Computed values

Rb2CrCl2Br2 (I4/mmm), spins alternating (001) planes by DFT (PBEsol) -> D(E) averaged from about 0.4 eV below to about 0.4 eV above E_F 0.140 states/eV per atom, highest spin magnetic moment among all atomic sites 3.637 μ_B, energy difference ΔE relative to the ferromagnetically initialised solution -29.50 meV per Cr atom
AgSn2InTe4 (P2/m), +1.5% biaxial strain in the (100) plane by hybrid DFT (HSE06) -> theoretical band gap E_g 0.0 eV
Ag2AuAl (P4/mmm) by AM05 -> lowest ω_opt(Γ) (< 0 if imaginary) 93.22 cm⁻¹
C7H5P (Pc) by r2SCAN+rVV10 -> theoretical band gap E_g 3.1 eV
ZnTe (zinc telluride) by DFT (PBEsol) -> m_e* 0.09 m0 [observed: electron mass 0.122 m_e (cubic)]
HfMn2P2 (I4/mmm) by HSEsol -> volume per atom 12 Å3/atom
ZnSnSeTe (Amm2) by rVV10 -> formation energy -0.1 eV atom⁻¹
SrPdH6 (R-3m), on the lattice of SrNiH6 by hybrid DFT (HSE06) -> strong optical absorption onset E_onset at 10 μm⁻¹ 3.316 eV, reflectivity at 589 nm 17.34 %, index of refraction at 589 nm 2.427, imaginary refractive index (589 nm) 0.000, index of refraction at 193 nm 1.691, imaginary refractive index (193 nm) 1.165